Calculated properties

HSE06-D3(BJ)//r2SCAN+rVV10 with a ωB97M-V cluster correction gives the etch step H2O2(g) → H2O (near the surface, with no covalent bond to it) + O (on the site's own Si and its neighbour Si), with the surface's Si-Si parted (the first reaction of H2O2 near the Si-Si back bond of (*Si)(*SiH)2Si(OH)) on Si(110) with a single hydrogen atom chemisorbed on each first-layer silicon atom (A_cell = 1.25 nm²) (remark: r2SCAN+rVV10 missed its lab check on barriers; another bond may react more easily) an E_a (from the adsorbed state) of 1.31 eV, a transition-state energy minus the sum of the isolated reactant energies of 0.97 eV and a reverse activation barrier of 6.39 eV.

ωB97M-V//r2SCAN+rVV10 gives the reaction O-SiMe2(NMe2)* → O-SiHMe2* + MeN=CH2 (β-hydride elimination; following O-H* + SiMe2(NMe2)2 → O-SiMe2(NMe2)* + HNMe2; the grafted Si is bonded to one O of the surface) on α-cristobalite SiO2(101) with 4.9 Q3 silanols (single Si-OH) per nm² (in-plane supercell area 1.63 nm²) (remark: not checked against measurements) an activation energy of 3.72 eV and an E_a,rev (from adsorbed products) of 1.64 eV.